(110) cubic Sc₂PtLi surface in Fm3̄m, cubic, t_film = 4.7 Å
functional: DFT-PBE
mean density of states in a window of roughly ±0.2 eV centred on EF: 1.341 states/eV per atom

MgSn, film with its surfaces parallel to the (100) planes, ca. 11 Å thick, in the ordered crystal's own setting, outermost Mg sites occupied by Ag
functional: DFT (LDA)
electron work function: 4.57 eV

rhombohedral ReW₃S₄Se₄ in R3m, rhombohedral
functional: DFT (LDA)
remark: doubtful: it includes the strain energy of another functional's geometry
ΔHf: -0.67 eV per atom

HfSeS, atomically thin sheet
functional: TPSS
remark: doubtful: it includes the strain energy of another functional's geometry
mixing enthalpy ΔH_mix with respect to HfS₂ and HfSe₂ in the same 2D structure: 2.131 meV/atom